DFT results

At the rVV10 level, a sheet of BiSbSeTe2 (space group R-3m) (2 layers) shows a hole mass (harmonic mean over directions) of 0.232 m_e.

According to DFT-r2SCAN, Ni4Pt4Ru4TaTi3 (space group Immm, No. 71) has a volume of 14 Å³ per atom.

According to SevenNet-0 (machine-learned potential), the (100) surface plane of Cu2InPd2Sn (space group I4mm, No. 107) (3.8 Å film) has a surface energy of 1.0 J/m².

According to DFT-HSE06, a neutral Sc vacancy (next to 5 Ga and 2 Ge) in Sc4Ga3Ge (space group Pmm2) (32-atom cell) has a density of states within about 0.4 eV of the Fermi level of 0.527 states/eV per atom.